DFT results

the reaction HCOOH* → COOH* + H* on Ir(111) precovered with 1.9 hfac per nm² (1.61 nm² cell, hfac: hexafluoroacetylacetonate) was studied in harmonic transition-state theory on RPBE//rev-vdW-DF2 (remark: the reactant is unbound in this method, so this means little), where its decadic logarithm of the forward rate coefficient in s⁻¹ at 200 °C equals 3.1, its decadic logarithm of the forward rate coefficient in s⁻¹ at 300 °C equals 4.7 and its decadic logarithm of the forward rate coefficient in s⁻¹ at 400 °C equals 5.8.

the reaction Ru(cymene)(chd)* + O* → Ru(cyclo[C(C(CH3)2)CHCHC(CH3)CHCH])(chd)* + OH* on Ru(0001) precovered with 7.5 O per nm² (1.59 nm² cell, chd: 1,3-cyclohexadiene, cymene: p-cymene) was studied in harmonic transition-state theory on r2SCAN+rVV10//rev-vdW-DF2 (remark: the same calculation in rev-vdW-DF2 missed its lab check on clean surfaces' barriers; includes a transfer of charge that depends on the cell, and is probably overstated; may be too fast, as any rise to the separated fragments isn't counted), where its lg(k_f/s⁻¹) at 200 °C, site-normalised, unit coverages equals 5.0, its lg(k_f/s⁻¹) at 300 °C, site-normalised, unit coverages equals 6.5 and its lg(k_f/s⁻¹) at 400 °C, site-normalised, unit coverages equals 7.5.

Within harmonic transition-state theory on optB88-vdW//rev-vdW-DF2, the reaction RhO(hfac)* → Rh(hfac)* + O* on Rh(211) (hfac: hexafluoroacetylacetonate) (remark: the same calculation in rev-vdW-DF2 missed its lab check on barriers) is found to have a decadic logarithm of the forward rate coefficient in s⁻¹ at 200 °C of 9.2, a decadic logarithm of the forward rate coefficient in s⁻¹ at 300 °C of 10.0, a decadic logarithm of the forward rate coefficient in s⁻¹ at 400 °C of 10.5 and a log10 of the reverse reaction rate per site in s⁻¹ at unit coverages and 300 °C of 9.5.

the reaction MoO2(CH3)I* → MoO2I* + CH3* on Mo(111) was studied in harmonic transition-state theory on rev-vdW-DF2 (remark: this method missed its lab check on barriers), where its decadic logarithm of the forward rate coefficient in s⁻¹ at 200 °C equals 12.5, its decadic logarithm of the forward rate coefficient in s⁻¹ at 300 °C equals 12.6 and its decadic logarithm of the forward rate coefficient in s⁻¹ at 400 °C equals 12.7.